DFT results

## PdAg (P-6m2, no. 187)
PBEsol results
density of states within about 0.2 eV of the Fermi energy: 0.473 states/eV per atom
average Fermi velocity: 6.797 10⁵ m/s
orientationally averaged unscreened plasma frequency: 6.445 eV
ab-plane unscreened plasma frequency: 6.693 eV
Drude ħω_p (c-axis component): 5.918 eV
direction-averaged ρλ: 8.740 10⁻¹⁶ Ω m²

## wurtzite GaP (P63mc), -0.75% biaxial strain in the (11-20) plane
LDA results
strain energy Es: 1.391 meV/atom
mean in-plane stress σ∥ (positive = tensile): -1.463 GPa

## Sr4S3O (C2/m, no. 12)
PBEsol results
formation energy from the elements: -2.17 eV/atom

## LaMnFePb2 (I-4m2)
optB86b-vdW results
remark: not the ground state
magnetic moment: 1.24 μ_B/atom

## β-SeO2 (Pmc21, no. 26), -0.8% biaxial strain in the (001) plane
evGW@r2SCAN results
theoretical smallest direct gap: 6.603 eV

## RuRh2Pt (P4/mmm, no. 123)
PBEsol results
formation energy from the elements: -0.04 eV/atom

## PdPtS4Cl4 (P-1, no. 2)
r2SCAN+D3(BJ) results
highest Gamma-point phonon wavenumber of the calculated cell: 460.1 cm⁻¹
enthalpy of mixing ΔH_mix from the C2/m end members PtS2Cl2 and PdS2Cl2: -0.026 meV/atom

## Al5PBi2Sb2 (Imm2)
LDA results
electron effective mass: 0.10 m0

## Be2Sn2P3Sb (C2, no. 5)
HSE06 results
theoretical Eg: 0.97 eV

## InGa4As5 (R3m)
LDA results
remark: doubtful: it includes the strain energy of another functional's geometry
formation energy from the elements: -0.27 eV/atom

## Ba2GaSbO6 (Fm-3m, no. 225)
AK13 results
remark: doubtful
reciprocal of the direction-averaged inverse hole effective mass: 1.228 m0

## MgRuPdIn (F-43m, no. 216), -1.6% biaxial strain in the (111) plane
r2SCAN+D3(BJ) results
average volume per atom: 15.4 Å³ per atom

## ordered WSi0.25Ge1.75 (Imm2, no. 44)
r2SCAN results
average volume per atom: 14.9 Å³ per atom

## Hf3GeO8 (C2/m, no. 12)
r2SCAN results
theoretical smallest direct gap: 3.030 eV

## Ni2ZnSb (Fm-3m, no. 225)
SCAN results
theoretical Eg: 0.00 eV

## Mg2HfZr7Zn2 (I4mm, no. 107), +3% uniaxial strain along [001]
MACE-MPA-0 (machine-learned potential) results
strain energy Es: 1.797 meV/atom
uniaxial tensile stress (negative in compression): 0.963 GPa